First-principles data

| Compound | Space group | Case | Theory | Remark | Highest zone-center phonon [cm⁻¹] | measured |
|---|---|---|---|---|---|---|
| hexagonal tantalum diboride | - | - | WC | without LO-TO splitting | 803 | - |
| tetragonal LaC2 | I4/mmm | +1.6% uniaxial strain along [001], other dimensions held | MACE-MPA-0 (machine-learned potential) | without LO-TO splitting | 1647 | - |
| In<sub>2</sub>NP | P3m1 | - | optB88-vdW | without LO-TO splitting | 464 | - |
| L10 NiCo | - | under 15 GPa pressure | rev-vdW-DF2 | without LO-TO splitting | 315 | - |
| 1T-HfSe2 | P-3m1 | +1.2% shear strain between [11-20] and [0001] | rev-vdW-DF2 | without LO-TO splitting | 209 | - |
| Y<sub>2</sub>PF<sub>3</sub> | Cmmm | under 6 GPa pressure | DFT (r2SCAN) | without LO-TO splitting | 581 | - |
| NiAgPBr | R3m | - | PET-OMat-S (machine-learned potential) | without LO-TO splitting | 381 | - |
| germanium(II) telluride | - | 2D slab, isotropic in-plane strain of +1% | DFT-PBEsol | without LO-TO splitting | 198 | - |
| Al<sub>2</sub>Pd | Fm-3m | - | DFT-PBE | without LO-TO splitting | 269 | - |
| Ga2CS | P3m1 | +3% biaxial strain in the (0001) plane, other dimensions held | PET-OMAD-S (machine-learned potential) | without LO-TO splitting | 606 | - |
| titanium(IV) oxide | P4<sub>2</sub>/nmc | under 8 GPa pressure | DFT-PBEsol | without LO-TO splitting | 715 | TiO2 (rutile, P42/mnm) at ambient pressure: highest zone-centre phonon = 826 cm⁻¹ (Raman-active B2g mode) |
| Sc<sub>4</sub>YN<sub>5</sub> | C2/m | - | DFT (r2SCAN) | without LO-TO splitting | 629 | - |
| theta-Ga<sub>2</sub>Cu | - | biaxially strained by +1.5% in the (001) plane | DFT (r2SCAN) | without LO-TO splitting | 241 | - |
| LuPtCu4 | F-43m | - | PET-OMat-S (machine-learned potential) | without LO-TO splitting | 309 | - |
| beta-cobalt monoaluminide | - | under 15 GPa pressure | revPBE | without LO-TO splitting | 377 | - |
| CuPt | P4/mmm | under 6 GPa pressure | MEAM (force field) | without LO-TO splitting | 207 | - |
| GaAlO3 | R-3 | - | DFT-PBE | without LO-TO splitting | 685 | - |
| ordered CdIn<sub>1.5</sub>Ga<sub>0.5</sub>O<sub>4</sub> | R-3m | - | MACE-MPA-0 (machine-learned potential) | without LO-TO splitting | 590 | - |
| PtSeTe | P3m1 | at 1 GPa | PBE+D3(BJ) | without LO-TO splitting | 191 | - |
| B2 ZrRu | Pm-3m | at 5 GPa | PET-OMAD-S (machine-learned potential) | without LO-TO splitting | 193 | - |
| AgHF2 | R-3m | - | SevenNet-0 (machine-learned potential) | without LO-TO splitting | 1111 | - |
| Cu2InGaO4 | P-3m1 | - | DFT-PBE | without LO-TO splitting | 699 | - |
| Cs3Mn2CrF12 | Amm2 | - | PET-OMat-S (machine-learned potential) | without LO-TO splitting | 584 | - |
| ordered Mg<sub>0.375</sub>Cd<sub>0.625</sub>O | Pm | - | MACE-MPA-0 (machine-learned potential) | without LO-TO splitting | 535 | - |
| TaPd<sub>3</sub> | I4/mmm | same cell size and shape as Pd<sub>3</sub>Cu | MACE-MPA-0 (machine-learned potential) | without LO-TO splitting | 220 | - |
| ZnMnO<sub>2</sub> | P3m1 | - | SevenNet-l3i5 (machine-learned potential) | without LO-TO splitting | 467 | - |
| YScN<sub>2</sub> | P4/mmm | - | DFT (LDA) | without LO-TO splitting | 541 | - |
| SbGaS<sub>2</sub>Te | Imm2 | - | DFT-PBE | without LO-TO splitting | 323 | - |
| MoTeSe | - | 2D slab | DFT-PBEsol | without LO-TO splitting | 328 | - |
| LaB<sub>2</sub> | P6/mmm | biaxially strained by -1.5% in the (11-20) plane | PET-MAD-S 1.6 (machine-learned potential) | without LO-TO splitting | 573 | - |
| SnPdMgLi | F-43m | - | vdW-DF-cx | without LO-TO splitting | 354 | - |
| Al<sub>2</sub>YSc<sub>3</sub>N<sub>6</sub> | Pmm2 | - | MACE-MPA-0 (machine-learned potential) | without LO-TO splitting | 687 | - |